First-principles data

At the isotropic Eliashberg theory in r2SCAN level, orthorhombic TiIrSi (Pnma, #62) shows a r2SCAN superconducting transition temperature from isotropic Eliashberg theory of 8.8 K.
According to isotropic Eliashberg theory in r2SCAN, tetragonal scandium trialuminide (I4/mmm, #139) has a r2SCAN superconducting transition temperature from isotropic Eliashberg theory of 0.0 K.
At the isotropic Eliashberg theory in r2SCAN level, tetragonal Y3Sc6Tl2PbC3 (P4/mmm, #123) shows a r2SCAN superconducting transition temperature from isotropic Eliashberg theory of 0.0 K.
At the isotropic Eliashberg theory in r2SCAN level, trigonal ScZrMo2C4 (P-3m1, #164) shows a r2SCAN superconducting transition temperature from isotropic Eliashberg theory of 15.0 K.
According to isotropic Eliashberg theory in r2SCAN, tetragonal Lu2RuZn (P4/mmm, #123) has a r2SCAN superconducting transition temperature from isotropic Eliashberg theory of 0.2 K.
At the isotropic Eliashberg theory in r2SCAN level, hexagonal Zr6OsPb2 (P-62m, #189) shows a r2SCAN superconducting transition temperature from isotropic Eliashberg theory of 7.8 K.
At the isotropic Eliashberg theory in r2SCAN level, orthorhombic Ba2Sr2Sn3Si (Imm2, #44) shows a r2SCAN superconducting transition temperature from isotropic Eliashberg theory of 0.0 K.
At the isotropic Eliashberg theory in r2SCAN level, PtAu2 (I4/mmm) shows a r2SCAN superconducting transition temperature from isotropic Eliashberg theory of 0.0 K.
According to isotropic Eliashberg theory in r2SCAN, tetragonal Li2Ti3Ag4Cd (P4/mmm, #123) has a r2SCAN superconducting transition temperature from isotropic Eliashberg theory of 0.8 K.
At the isotropic Eliashberg theory in r2SCAN level, Th2Hg (I4/mcm) shows a r2SCAN superconducting transition temperature from isotropic Eliashberg theory of 1.2 K.
At the isotropic Eliashberg theory in r2SCAN level, cubic ZrRuSb (F-43m, #216) shows a r2SCAN superconducting transition temperature from isotropic Eliashberg theory of 7.4 K.
According to isotropic Eliashberg theory in r2SCAN, trigonal TlTiS2 (P-3m1, #164) has a r2SCAN superconducting transition temperature from isotropic Eliashberg theory of 2.1 K.
At the isotropic Eliashberg theory in r2SCAN level, CaRhH3 (Pm-3m) shows a r2SCAN superconducting transition temperature from isotropic Eliashberg theory of 0.0 K.
At the isotropic Eliashberg theory in r2SCAN level, hexagonal Tc2BH (P63/mmc, #194) shows a r2SCAN superconducting transition temperature from isotropic Eliashberg theory of 0.0 K.
According to isotropic Eliashberg theory in r2SCAN, rhombohedral LiSn2As2 (R-3m, #166) has a r2SCAN superconducting transition temperature from isotropic Eliashberg theory of 2.7 K.
According to isotropic Eliashberg theory in r2SCAN, cubic Mg3GeN (Pm-3m, #221) has a r2SCAN superconducting transition temperature from isotropic Eliashberg theory of 3.1 K.
According to isotropic Eliashberg theory in r2SCAN, orthorhombic TiCu2P (Cmcm, #63) has a r2SCAN superconducting transition temperature from isotropic Eliashberg theory of 0.9 K.
According to isotropic Eliashberg theory in r2SCAN, tetragonal SrPt3P (P4mm, #99) has a r2SCAN superconducting transition temperature from isotropic Eliashberg theory of 7.3 K. When SrPt3P (P4/nmm) is measured, the superconducting temperature is 8.5 K (single crystal, electrical resistivity).
At the isotropic Eliashberg theory in r2SCAN level, delta′-LiAl3 (Pm-3m) shows a r2SCAN superconducting transition temperature from isotropic Eliashberg theory of 0.3 K.
At the isotropic Eliashberg theory in r2SCAN level, hexagonal LaMg2 (P63/mmc, #194) shows a r2SCAN superconducting transition temperature from isotropic Eliashberg theory of 3.6 K. In experiments on LaMg2 (C15, Fd-3m), the superconducting temperature is 1.05 K.
According to isotropic Eliashberg theory in r2SCAN, C54 titanium digermanide has a r2SCAN superconducting transition temperature from isotropic Eliashberg theory of 0.0 K.
At the isotropic Eliashberg theory in r2SCAN level, cubic LuYHg2 (Fm-3m, #225) shows a r2SCAN superconducting transition temperature from isotropic Eliashberg theory of 0.5 K.
According to isotropic Eliashberg theory in r2SCAN, tetragonal KNb4O6 (P4/mmm, #123) has a r2SCAN superconducting transition temperature from isotropic Eliashberg theory of 4.0 K.
At the isotropic Eliashberg theory in r2SCAN level, LuYAu2 (Fm-3m) shows a r2SCAN superconducting transition temperature from isotropic Eliashberg theory of 0.7 K.
According to isotropic Eliashberg theory in r2SCAN, Sr2Rh3Ir2B4 (Fmmm) has a r2SCAN superconducting transition temperature from isotropic Eliashberg theory of 10.6 K.
At the isotropic Eliashberg theory in r2SCAN level, NaPdH3 (Pm-3m) shows a r2SCAN superconducting transition temperature from isotropic Eliashberg theory of 0.2 K.
At the isotropic Eliashberg theory in r2SCAN level, B2 CuBe shows a r2SCAN superconducting transition temperature from isotropic Eliashberg theory of 0.0 K.
At the isotropic Eliashberg theory in r2SCAN level, tetragonal Pt2ZnGa (P4/mmm, #123) shows a r2SCAN superconducting transition temperature from isotropic Eliashberg theory of 0.4 K.
At the isotropic Eliashberg theory in r2SCAN level, orthorhombic Zr3TcOs2 (Immm, #71) shows a r2SCAN superconducting transition temperature from isotropic Eliashberg theory of 0.0 K.
According to isotropic Eliashberg theory in r2SCAN, hexagonal SrNiSb (P-6m2, #187) has a r2SCAN superconducting transition temperature from isotropic Eliashberg theory of 0.0 K.
According to isotropic Eliashberg theory in r2SCAN, tetragonal Ir2BeB2 (I4/mmm, #139) has a r2SCAN superconducting transition temperature from isotropic Eliashberg theory of 0.0 K.
At the isotropic Eliashberg theory in r2SCAN level, tetragonal KPb4S5 (I4/m, #87) shows a r2SCAN superconducting transition temperature from isotropic Eliashberg theory of 5.8 K.